BaIrNiCu in R3m, (11-20) surface, 4.2 Å film by r2SCAN → density of states within about 0.2 eV of the Fermi level 0.620 states/eV per atom, spin polarisation near the Fermi level -51.79 %, largest spin moment on one atom 0.623 μB
Na2AuCoO4 in Amm2, no. 38, substitutional nitrogen impurity at the oxygen site (N_O) (5-fold site), 1/16 substitution by HSE06 (remark: not the ground state) → calculated widest gap near the Fermi level 2.873 eV, calculated gap between filled and empty levels 2.873 eV, net spin moment of the cell 9 μB, largest spin moment on one atom 1.935 μB